We ran r²SCAN+U and HSE06 on Fe2K3NaO8 (P-3m1, no. 164) and found that its electronic permittivity is 2.83, its refractive index is 1.68, its birefringence is 0.006, its reflectance below the gap is 0.065, its electronic polarisability is 19.5 Å³ per formula unit and its highest polar longitudinal frequency is 966 cm-1.